Simulation summary

With HSE06 on r2SCAN geometries, we obtain for an O atom (bonded to 1 In and 3 Zn; 2.02 Å from the defect) at interstitial H (charge +1; as a hydroxyl; nearest metals Zn at 2.2 Å, Zn at 2.3 Å, Zn at 2.5 Å, Zn at 2.7 Å and Zn at 2.7 Å) in amorphous indium zinc oxide with an atomic In:Zn ratio of 1:3 (remark: such values missed their lab check; a learned potential made the glass) a ¹⁷O quadrupole coupling C_Q (eQV_zz/h) of -2.28 MHz.